Compound, Symmetry, Case, Theory, Remark, Result
BaTiMnAs2O, Pmmm, -, AM05+SOC, -, computed energy gap 0.0 eV
BaSrCu3O5, Amm2, (001) plane strained biaxially by -3%, DFT (PBEsol), -, lowest zone-center optical phonon frequency (negative if imaginary) 59.08 1/cm
NdNi4Ag, F-43m, -, OFR2, -, average DOS within approximately ±0.2 eV of the Fermi level 1.066 states/eV per atom; near-EF spin polarization 30.17 %; maximum local spin moment 2.357 Bohr magnetons
RbMgAuS2, Cmme, -, MACE-MPA-0 (machine-learned potential), without LO-TO splitting, maximum zone-center phonon frequency (no LO-TO splitting) 331 1/cm
WS, P-6m2, -, DFT (PBEsol), -, average DOS within approximately ±0.2 eV of the Fermi level 0.834 states/eV per atom; average Fermi velocity 5.961 10⁵ m/s; VRH shear modulus G 74.74 GPa; E_Hill 203.2 GPa; second-order elastic constant C11 338.1 GPa; second-order elastic constant C12 135.7 GPa
Sn6SiC, P3m1, -0.75% biaxial strain in the (0001) plane, hybrid DFT (HSE06), -, average DOS within approximately ±0.2 eV of the Fermi level 0.175 states/eV per atom; energy relative to the unstrained structure 1.124 meV atom⁻¹; mean in-plane normal stress in the tension-positive convention -0.870 GPa
TiNbRh2Pt2Zn2, C222, -, SevenNet-l3i5 (machine-learned potential), -, VRH shear modulus G 53.52 GPa; E_Hill 147.4 GPa; Poisson's ratio (Voigt–Reuss–Hill average) 0.378; aggregate compressional wave velocity VP 4.774 km/s; polycrystalline transverse sound velocity 2.118 km/s; θD^el 288.0 K
Ag2Ga2SeSTe2, P1, -, MS-PBEl, -, E_f -0.3 eV/atom